DFT (r2SCAN) predicts that a neutral oxygen monovacancy (3-fold site) in rhombohedral CaNi2P2O8 (space group #148) (52-atom cell) has a max. displacement of host atoms of 0.753 Å.